ordered Ga0.75Al0.25N in Cm, n-type conduction | HSE06+SOC | thermopower S with 1e+18 carriers/cm³ at room temperature: -307 uV/K | thermopower S with 1e+19 carriers/cm³ at room temperature: -131 uV/K | thermopower S with 1e+20 carriers/cm³ at room temperature: -34 uV/K
ordered Ga0.5Al0.5Sb in P-4m2, n-type conduction | HSE06+SOC | thermopower S with 1e+18 carriers/cm³ at room temperature: -312 uV/K | thermopower S with 1e+19 carriers/cm³ at room temperature: -136 uV/K | thermopower S with 1e+20 carriers/cm³ at room temperature: -51 uV/K
O2Te in Ima2, n-type conduction | HSE06+SOC | thermopower S with 1e+18 carriers/cm³ at room temperature: -579 uV/K | thermopower S with 1e+19 carriers/cm³ at room temperature: -380 uV/K | thermopower S with 1e+20 carriers/cm³ at room temperature: -184 uV/K | thermopower S with 1e+21 carriers/cm³ at room temperature: -50 uV/K
Br5InSn2 in I4/mcm, holes | r2SCAN+SOC | thermopower S with 1e+18 carriers/cm³ at room temperature: 662 uV/K | thermopower S with 1e+19 carriers/cm³ at room temperature: 463 uV/K | thermopower S with 1e+20 carriers/cm³ at room temperature: 265 uV/K | thermopower S with 1e+21 carriers/cm³ at room temperature: 76 uV/K